With HSE06 on r2SCAN+rVV10 geometries, we obtain for La-doped zinc-blende AlN (8.33% of cations replaced) (no applied stress, one SQS realization with cell contents Al₄₄La₄N₄₈) (remark: this method missed its lab check) a calculated E_gap (counting any defect levels) of 3.84 eV. With r2SCAN+rVV10, we obtain for HfO₂ in the orthorhombic Pbcn structure with 6.25% Mn on the cation sublattice and 3.12% charge-compensating vacancies on the O sublattice (no applied stress, one SQS realization with cell contents Hf₃₀Mn₂O₆₂) (remark: not checked against measurements) a calculated E_gap (counting any defect levels) of 1.94 eV. Calculations on Ce-doped monoclinic HfO₂ (P21/c) with 6.25% of cation sites substituted (polar-phase (001) in-plane lattice, ε∥ = +3%, this phase in its lowest-energy epitaxial orientation, single quasirandom Hf₃₀Ce₂O₆₄ supercell) with HSE06 on r2SCAN+rVV10 geometries (remark: not checked against measurements) yield a calculated E_gap (counting any defect levels) of 4.05 eV. Calculations on Ruddlesden-Popper Ba3Hf2O7 ((001) film at +2% biaxial strain, space group I4/mmm) with DD-PBE0 on r2SCAN+rVV10 geometries (remark: not checked against measurements; functionals give different space groups) yield a calculated E_gap of 5.48 eV. With HSE06 on r2SCAN+rVV10 geometries, we obtain for wurtzite AlN with Ca on 12.5% of the cation sites and Hf on 12.5% of the cation sites (stress-free, one quasi-random Al36Ca6Hf6N48 cell, uniform polarization reversal through the layered hexagonal structure) a calculated E_gap (at the transition state) of 2.62 eV. With LDA, we obtain for In-doped layered hexagonal AlN (8.33% of cation sites, layers held flat) (epitaxially strained to the (0001) plane of the wurtzite phase at +3% biaxial strain, single Al₄₄In₄N₄₈ SQS) (remark: the same calculation in HSE06 missed its lab check) a calculated E_gap (counting any defect levels) of 2.99 eV. Calculations on perovskite CaTiO3 with 6 Y for Ca and 6 Al for Ti in 8 formula units (one quasi-random cell, stress-free, space group Pm) with HSE06 on r2SCAN+rVV10 geometries (remark: not checked against measurements) yield a calculated E_gap of 4.72 eV. Calculations on Nd-doped polar orthorhombic ZrO₂ (Pca2₁) with Nd on 6.25% of cation sites and charge-compensating vacancies on 1.56% of O sites (σ = 0, Zr₃₀Nd₂O₆₃ SQS (one configuration), lowest path found for P reversal of 32 f.u., no constraint on the path) with HSE06 on r2SCAN+rVV10 geometries (remark: 4f levels left out) yield a calculated E_gap (at the transition state) of 5.10 eV. Calculations on monoclinic (P21/c) HfO2 with Zr on 25% of the cation sites (stress-free, one quasi-random Hf24Zr8O64 cell) with r2SCAN yield a calculated E_gap (counting any defect levels) of 4.40 eV. Calculations on HfO₂ in the orthorhombic Pbcn structure with 6.25% Al on the cation sublattice and 1.56% charge-compensating vacancies on the O sublattice (polar-phase (001) in-plane lattice, ε∥ = -1%, this phase in its lowest-energy epitaxial orientation, single quasirandom Hf₃₀Al₂O₆₃ supercell) with PBEsol (remark: not checked against measurements) yield a calculated E_gap (counting any defect levels) of 4.01 eV. With r2SCAN+rVV10, we obtain for erbium-doped wurtzite GaN (50% of cation sites) (no applied stress, one SQS realization with cell contents Ga₂₄Er₂₄N₄₈) (remark: the same calculation in HSE06 missed its lab check; 4f levels left out) a calculated E_gap (counting any defect levels) of 2.22 eV. With r2SCAN+rVV10, we obtain for Hf₀.₅Zr₀.₅O₂:Er (12.5 cat%) in the monoclinic P21/c phase with compensating V_O on 3.12% of sites (no applied stress, one SQS realization with cell contents Hf₁₄Zr₁₄Er₄O₆₂) (remark: not checked against measurements; 4f levels left out) a calculated E_gap (counting any defect levels) of 4.04 eV.